Computed values

[CCSD(T)//ωB97X-D3(BJ)] gas-phase electron-impact dissociative ionization GeCl2(OH)2 + e⁻ → Cl⁺ + GeCl(OH)2 + 2e⁻ (remark: not checked against measurements): thermochemical threshold energy at 0 K = 16.95 eV